1. Cs3AgAl4O8 (P-1): DFT (r2SCAN) enthalpy of formation -2.56 eV per atom